Simulation summary

compound & space group & method & result \\
\hline
RaUN3 & Pm-3m & DFT-PBE & density ρ 10.00 g/cm³; atomisation energy per atom 5.59 eV atom⁻¹; DOS at the Fermi level 0.68 per eV per atom \\
NaTl2AlF6 & Fm-3m & r²SCAN+rVV10 & density ρ 6.78 g/cm³; energy relative to competing phases -36 meV atom⁻¹; atomisation energy per atom 4.51 eV atom⁻¹ \\
KCsSe & Pnma, No. 62 & r²SCAN+rVV10 & density ρ 3.70 g/cm³; energy relative to competing phases -31 meV atom⁻¹; atomisation energy per atom 2.81 eV atom⁻¹ \\
AlNi$_2$LiO$_4$ & Cmmm, No. 65 & DFT-r2SCAN & density ρ 5.19 g/cm³; energy relative to competing phases 1 meV atom⁻¹; atomisation energy per atom 5.30 eV atom⁻¹ \\
CrSO$_3$ & Pnma, No. 62 & DFT-PBE & density ρ 3.33 g/cm³; energy relative to competing phases 313 meV atom⁻¹; atomisation energy per atom 4.49 eV atom⁻¹ \\
Sn$_3$Rh$_3$Hf$_2$ & P6$_3$/mcm, No. 193 & DFT-r2SCAN & density ρ 10.98 g/cm³; energy relative to competing phases 144 meV atom⁻¹; atomisation energy per atom 5.45 eV atom⁻¹; DOS at the Fermi level 0.55 per eV per atom \\
Zr$_2$CsXeS$_4$ & P2/m, No. 10 & DFT-r2SCAN & density ρ 4.43 g/cm³; atomisation energy per atom 4.55 eV atom⁻¹; DOS at the Fermi level 0.36 per eV per atom \\
BeLiBN$_2$ & I$\bar{4}$m2, No. 119 & r²SCAN+rVV10 & density ρ 1.94 g/cm³; energy relative to competing phases 210 meV atom⁻¹; atomisation energy per atom 5.26 eV atom⁻¹ \\